BaVO$_{2}$(AsO$_{4}$) [P2$_{1}$/c, monoclinic]
functional: r2SCAN meta-GGA
elastic stiffness constant C$_{11}$: 65.8 GPa
elastic stiffness constant C$_{12}$: 42.2 GPa
elastic stiffness constant C$_{13}$: 51.0 GPa
elastic stiffness constant C$_{22}$: 147 GPa
elastic stiffness constant C$_{23}$: 49.2 GPa
elastic stiffness constant C$_{33}$: 124 GPa

W$_{2}$FeNi$_{6}$ [C2/m, monoclinic]
functional: r2SCAN meta-GGA
EFG V$_{zz}$ (W): -3.38 ×10²¹ V/m²
η of the EFG at W: 0.13
EFG V$_{zz}$ (Fe): 0.13 ×10²¹ V/m²
η of the EFG at Fe: 0.37

Y$_{3}$Co$_{2}$Sn$_{4}$ [C2/m, monoclinic]
functional: r2SCAN meta-GGA
Sn 5p electron count per atom (filled states): 3.0
centre of gravity of the occupied Sn 5p states with respect to the Fermi energy: -2.83 eV

SrPtP$_{2}$ [Cmcm, orthorhombic]
functional: r2SCAN meta-GGA
Pt 5d electron count per atom (filled states): 8.9
centre of gravity of the occupied Pt 5d states with respect to the Fermi energy: -4.31 eV
P 3p electron count per atom (filled states): 3.9
centre of gravity of the occupied P 3p states with respect to the Fermi energy: -4.42 eV